Simulation summary

Q: What does PBE0-D3(BJ) give for the gas-phase reaction Hf(NMe2)3(OtBu) → Hf(NMe2)2(OtBu) + NMe2?
A: The Hf-N distance to the leaving ligand in the reactant is 2.035 Å, the total Wiberg-Mayer bond order to the leaving ligand is 0.95, the relaxed force constant of the bond that breaks is 305 N/m, the Bader charge on the leaving ligand in the reactant is -0.61 e and the electronic dissociation energy to unrelaxed fragments is 404 kJ/mol.